* C7H7ClO4 in P-1, no. 2: r²SCAN+rVV10 modulus of rigidity 6.7 GPa, Young modulus 17.4 GPa, Poisson's ratio 0.30, ρ_calc 1.70 g/cm^3, incompressibility K 13.3 GPa, universal anisotropy index (5G_V/GR + KV/KR − 6) 3.3
* FePdPt2O6 in Cmmm: r²SCAN+U modulus of rigidity 75.8 GPa, Young modulus 204 GPa, Poisson's ratio 0.34, ρ_calc 9.60 g/cm^3, incompressibility K 215 GPa, universal anisotropy index (5G_V/GR + KV/KR − 6) 1.2
* FeHf2PtSb2 in I-42d, no. 122: DFT-r2SCAN modulus of rigidity 75.8 GPa, Young modulus 195 GPa, Poisson's ratio 0.29, ρ_calc 11.9 g/cm^3, incompressibility K 153 GPa, universal anisotropy index (5G_V/GR + KV/KR − 6) 0.01
* Pt2RhTi in P4/mmm, no. 123: DFT-r2SCAN modulus of rigidity 135 GPa, Young modulus 344 GPa, Poisson's ratio 0.28, ρ_calc 15.4 g/cm^3, incompressibility K 261 GPa, universal anisotropy index (5G_V/GR + KV/KR − 6) 0.27
* Al6Ca2Zn3 in P-62m, no. 189: DFT-r2SCAN modulus of rigidity 44.9 GPa, Young modulus 110 GPa, Poisson's ratio 0.22, ρ_calc 3.37 g/cm^3, incompressibility K 65.9 GPa, universal anisotropy index (5G_V/GR + KV/KR − 6) 0.14
* Au4CuYZn2 in R-3m, no. 166: DFT-r2SCAN modulus of rigidity 28.5 GPa, Young modulus 78.7 GPa, Poisson's ratio 0.38, ρ_calc 12.6 g/cm^3, incompressibility K 109 GPa, universal anisotropy index (5G_V/GR + KV/KR − 6) 2.9
* AgGaCl4 (silver tetrachlorogallate) in I-4, no. 82: r²SCAN+rVV10 modulus of rigidity 3.0 GPa, Young modulus 8.3 GPa, Poisson's ratio 0.40, ρ_calc 3.31 g/cm^3, incompressibility K 13.0 GPa, universal anisotropy index (5G_V/GR + KV/KR − 6) 3.0
* CdMg4S5 in I-4m2, no. 119: DFT-r2SCAN modulus of rigidity 20.2 GPa, Young modulus 54.5 GPa, Poisson's ratio 0.35, ρ_calc 2.65 g/cm^3, incompressibility K 59.9 GPa, universal anisotropy index (5G_V/GR + KV/KR − 6) 1.4
* Hf3Ni20B6 in Fm-3m: DFT-r2SCAN modulus of rigidity 95.5 GPa, Young modulus 253 GPa, Poisson's ratio 0.33, ρ_calc 9.97 g/cm^3, incompressibility K 243 GPa, universal anisotropy index (5G_V/GR + KV/KR − 6) 0.00
* ScFeCo4 in F-43m: DFT-r2SCAN modulus of rigidity 46.9 GPa, Young modulus 129 GPa, Poisson's ratio 0.37, ρ_calc 7.37 g/cm^3, incompressibility K 166 GPa, universal anisotropy index (5G_V/GR + KV/KR − 6) 1.4
* AlH6Pr in R-3m, no. 166: DFT-r2SCAN modulus of rigidity 52.2 GPa, Young modulus 126 GPa, Poisson's ratio 0.21, ρ_calc 3.83 g/cm^3, incompressibility K 71.1 GPa, universal anisotropy index (5G_V/GR + KV/KR − 6) 0.96
* Bi3FSr5 in I4/mcm, no. 140: r²SCAN+rVV10 modulus of rigidity 23.1 GPa, Young modulus 56.7 GPa, Poisson's ratio 0.22, ρ_calc 5.94 g/cm^3, incompressibility K 34.4 GPa, universal anisotropy index (5G_V/GR + KV/KR − 6) 0.21